Computed values

Al-doped polar orthorhombic ZrO₂ (Pca2₁) with Al on 12.5% of cation sites, compensating vacancies on 3.12% of O sites, and the dopants filling adjacent cation planes normal to b in turn, Zr₂₈Al₄O₆₂ supercell, zero stress by r2SCAN (remark: not checked against measurements; the polar phase is strongly distorted) -> B_VRH 186 GPa, GH 77 GPa
Co (0001), bare, reaction CoCp2 → C10H9Co* + H* (by C-H scission; CoCp2 = bis(cyclopentadienyl)cobalt) at a full inhibitor layer of aniline (bound by aniline → C6H6N* + ½ H2; 2.0 per nm²), less one molecule per cell,, 1.47 nm² supercell, gas pressure 10 Pa by transition-state theory on r²SCAN+rVV10 (remark: not checked against measurements; an unconfirmed saddle; assumes that the H is carried off; its electronic state is in doubt; with estimated vibrations) -> log10 of the site-normalized net reaction rate in s⁻¹ at 150 °C, with competing channels neglected 4.3, log10 of the site-normalized net reaction rate in s⁻¹ at 250 °C, with competing channels neglected 4.2, log10 of the site-normalized net reaction rate in s⁻¹ at 350 °C, with competing channels neglected 3.9
4H-SiC(000-1):H (1 H per top C), etch step (*Si)3CH + H2O(g) → (*Si)3C(OH) + H2(g) (H2O replacing H), A_cell = 0.98 nm² by transition-state theory on r²SCAN+rVV10 (remark: this method missed its lab check on barriers; a lower path may exist; on the hexagonally stacked one of this polytype's two terraces) -> log10 reaction rate (s⁻¹ per free site, from gas, 1 Torr, 25 °C) -67.2, log10 reaction rate (s⁻¹ per free site, from gas, 1 Torr, 250 °C) -37.1, log10 reaction rate (s⁻¹ per free site, from gas, 1 Torr, 600 °C) -20.9, log10 of the forward rate constant (s⁻¹) at 25 °C, starting from the adsorbed reactant -61.4, log10 of the forward rate constant (s⁻¹) at 250 °C, starting from the adsorbed reactant -30.6
amorphous SiO₂ with 4.1 OH groups/nm², C atom (in a molecule with no bond to the surface; bonded to 2 O and C) of intact adsorbed tBuCOOH, 0.69 nm⁻² coverage by HSE06 ΔSCF on r²SCAN+rVV10 geometries (remark: not checked against measurements; one small patch, and a learned potential made the glass; the surface is metastable, as it has a lower form; less sure, as electrons probably drifted into a level that the hole pulls down) -> core-level C 1s binding-energy shift (relative to C bonded to 2 O and C in gaseous tBuCOOH) 0.16 eV
bare (100)-oriented copper surface, ordered monolayer of the phosphonic acid C12H27O3P (R-PO(OH)2 → RPO3* + H2, R = dodecyl) by rev-vdW-DF2 (remark: this kind of calculation missed its lab check) -> surface density that minimises the energy per adsorbed molecule (3.94, 4.51 and 5.26 compared) 3.94 molecules/nm²
Al (space group No. 225), [100] tensile test under a steady hydrostatic tensile preload of 2 GPa, otherwise free to deform, stress and strain zeroed after preloading by PBEsol (remark: past the first instability in r2SCAN) -> true tensile stress at 20% strain 9.32 GPa, true tensile stress at 22.5% strain 10.0 GPa, true tensile stress at 25% strain 10.6 GPa, true tensile stress at 27.5% strain 11.0 GPa, true tensile stress at 30% strain 11.3 GPa, true tensile stress at 32.5% strain 11.4 GPa
reaction H₃PO₄⁺(g) → PO(OH)₂⁺(g) + OH(g), parent molecule: phosphoric acid by ωB97M-V//ωB97X-D3(BJ) (remark: not checked against measurements) -> ΔE of dissociation at 0 K 2.73 eV
three-step thermal ALD of TiAl on aluminum-terminated γ-phase TiAl(110) with TiBr₄, Al(CH₃)₂Cl and H₂ dosed in that order, doses: 10 Pa for 2 s then 100 Pa for 10 s then 100 Pa for 10 s, with 5 s purges by a mean-field microkinetic model on optB88-vdW//rev-vdW-DF2 (worse than guessing on published processes) (remark: this model missed its lab check; saturation is unsure, as dense layers rebuild the surface; the cycles deposit an excess of the co-reactant's metal, with solid C favoured; the co-reactant alone keeps depositing its own metal) -> net growth per cycle (GPC) of Al at 400 °C 5.7 atoms/nm², net growth per cycle (GPC) of Ti at 400 °C 0.00 atoms/nm²
dissociation of adsorbed SiH₃OH into adsorbed SiH₂OH and H on W(110) by rev-vdW-DF2 (remark: not checked against measurements) -> reaction energy for separately adsorbed reactants and products -0.35 eV
substitutional magnesium on the hafnium site in a monoclinic HfO₂(010) capacitor with two Mo(110) electrodes and 5.6 extra oxygen atoms per square nanometer, 7-fold O-coordinated site in m-HfO₂, 3.2 Å from the electrode's outermost plane at interface 1, 9.4×10¹³ cm⁻² by LAK (remark: one site in one model; not checked against measurements) -> formation energy at the electrode's Fermi level (against hcp Mg and hcp Hf) 2.12 eV
bare, unpassivated amorphous InGaZnO₄, Si atom (in Cl2HSi; bonded to H and 2 Cl, and to O of the surface) of reacted SiHCl3 (split into Cl2HSi (on O and Zn) and Cl (on Ga)), 0.86 nm⁻² coverage by r²SCAN ΔSCF on r²SCAN+rVV10 geometries (remark: not checked against measurements; one small patch, and a learned potential made the glass; other products may be lower) -> Si 2p3/2 binding energy shift vs. gaseous SiHCl₃ (reference Si bonded to H and 3 Cl) -0.89 eV, initial-state part of the Si 2p3/2 shift (relative to Si bonded to H and 3 Cl in gaseous SiHCl3) 0.04 eV, final-state (screening) part of the Si 2p3/2 shift (relative to Si bonded to H and 3 Cl in gaseous SiHCl3) -0.93 eV
the gas-phase reaction BH3(PMe3) → BH3 + PMe3 by ωB97M(2)//PBE0-D3(BJ) (remark: this method missed its lab check) -> ΔH_diss(298 K) of the bond 162.6 kJ/mol